[TPSS] AgPb (P4/mmm, #123) (remark: doubtful: the cell and its end members may not have kept one structure): alloy formation energy referenced to the Fm-3m phases of lead and silver = 110.1 meV atom⁻¹
[PBE] Ag3Pb (Pm-3m, #221): alloy formation energy referenced to the Fm-3m phases of lead and silver = 88.15 meV atom⁻¹, Voigt–Reuss–Hill shear modulus = 15.89 GPa, Hill-averaged Young's modulus = 44.16 GPa, maximum zone-centre vibrational frequency of the computational cell = 118.5 cm-1, Poisson's ratio (Voigt–Reuss–Hill average) = 0.390, longitudinal wave speed cL in a polycrystal = 2.884 km s⁻¹